compound & symmetry & method & computed band gap [eV] \\
\hline
Lu$_{2}$MgSe$_{4}$ & Fd-3m & DD-RSH-CAM with spin-orbit coupling & 2.58 \\
Li2MnSiO4 & I-42m & DFT-r2SCAN & 2.81 \\
KAlTe$_{2}$ & I-42d & DFT-HSE06 & 3.04 \\
cubic potassium hexachlororhenate & - & DFT-HSE06 & 2.86 \\